intermetallic Hf2CoAl3 [#166] / r²SCAN / net spin moment 0.00 μ_B/atom